Computed values

1. α-Co2Si(110) surface, 7.3 Å thick film: r2SCAN γ_surf 2.44 J/m²
2. WPd3 (Pmmn), (100) surface, 6.8 Å film: r2SCAN+SOC (remark: doubtful: it includes the strain energy of another functional's geometry) γ_surf 2.03 J/m²
3. MgSc3Ni2(101) surface (P4/mmm), 9.1 Å thick film: LDA (remark: doubtful: it includes the strain energy of another functional's geometry) γ_surf 1.70 J/m²
4. SrBeAsH(11-20) surface (P3m1), 5.9 Å thick film: r2SCAN+D3(BJ) γ_surf 1.03 J/m²
5. KICl2(11-20) surface (P63/mmc), 10.0 Å thick film: PBEsol γ_surf 0.09 J/m²
6. CaIn3Bi2 (C2/c), (100) surface, 10.6 Å film: r2SCAN+SOC (remark: doubtful: it includes the strain energy of another functional's geometry) γ_surf 0.43 J/m²
7. BaSrO2 (P-6m2), (11-20) surface, 5.5 Å film: PBEsol γ_surf 0.90 J/m²
8. MgZn2Se2Te(100) surface (Imm2), 8.3 Å thick film: LDA (remark: doubtful: it includes the strain energy of another functional's geometry) γ_surf 0.47 J/m²
9. NaO(100) surface (Immm), 12.5 Å thick film: PBEsol γ_surf 0.64 J/m²
10. InGaB2As4(010) surface (P1), 5.5 Å thick film: PBEsol γ_surf 0.71 J/m²
11. WRuO4(100) surface (Cmmm), 6.8 Å thick film: r2SCAN γ_surf 1.43 J/m²
12. Zr8Au(100) surface (I4/mmm), 4.8 Å thick film: HSE06 (remark: doubtful: it includes the strain energy of another functional's geometry) γ_surf 1.85 J/m²
13. InAuCuBi(11-20) surface (P3m1), 6.5 Å thick film: r2SCAN+SOC (remark: doubtful: it includes the strain energy of another functional's geometry) γ_surf 0.66 J/m²
14. Cs2Te3(100) surface (Immm), 8.8 Å thick film: PBEsol γ_surf 0.20 J/m²
15. VIr3In2(101) surface (P4/mmm), 5.6 Å thick film: vdW-DF-cx (remark: doubtful: it includes the strain energy of another functional's geometry) γ_surf 2.30 J/m²
16. IrCo2Ga (F-43m), (110) surface, 4.1 Å film: MACE-MPA-0 (machine-learned potential) γ_surf 1.63 J/m²
17. LuAu4(101) surface (I4/m), 10.5 Å thick film: PBEsol γ_surf 1.51 J/m²
18. ScAg8(110) surface (I4/mmm), 6.1 Å thick film: r2SCAN+SOC γ_surf 0.94 J/m²
19. Nb6Mo5Al (Immm), (001) surface, 20.3 Å film: PET-MAD-S 1.6 (machine-learned potential) γ_surf 2.84 J/m²
20. Pt2PdSn6(10-10) surface (P-3m1), 11.8 Å thick film: HSE06 (remark: doubtful: it includes the strain energy of another functional's geometry) γ_surf 0.78 J/m²
21. CrFe3Ir4(100) surface (I4/mmm), 3.7 Å thick film: PET-OMat-S (machine-learned potential) γ_surf 2.77 J/m²
22. YNiGe3(100) surface (Cmmm), 8.1 Å thick film: LDA (remark: doubtful: it includes the strain energy of another functional's geometry) γ_surf 1.44 J/m²
23. Ta2NbCN2(11-20) surface (P3m1), 8.9 Å thick film: optB88-vdW (remark: doubtful: it includes the strain energy of another functional's geometry) γ_surf 3.22 J/m²
24. La3Ni4Si2(010) surface (C2/m), 8.0 Å thick film: HSE06 (remark: doubtful: it includes the strain energy of another functional's geometry) γ_surf 1.39 J/m²
25. B3N2P(100) surface (I-4m2), 4.2 Å thick film: PBEsol γ_surf 1.78 J/m²
26. HfZrO(11-20) surface (P3m1), 6.5 Å thick film: HSE06 (remark: doubtful: it includes the strain energy of another functional's geometry) γ_surf 2.06 J/m²
27. NbMo2(10-10) surface (P-3m1), 11.6 Å thick film: PBEsol γ_surf 3.17 J/m²
28. Mg6AgAl (I4/mmm), (100) surface, 6.7 Å film: EAM (force field) γ_surf 0.50 J/m²
29. PdPS(001) surface (P213), 5.8 Å thick film: rMS-RPBEl (remark: doubtful: it includes the strain energy of another functional's geometry) γ_surf 0.28 J/m²
30. ScTi3(001) surface (Pmmn), 10.4 Å thick film: LDA (remark: doubtful: it includes the strain energy of another functional's geometry) γ_surf 1.80 J/m²
31. Ti5Rh4Pt(101) surface (P4/mmm), 11.4 Å thick film: PBEsol γ_surf 2.39 J/m²
32. TiCoSi4(11-20) surface (R-3m), 7.2 Å thick film: SevenNet-l3i5 (machine-learned potential) γ_surf 1.57 J/m²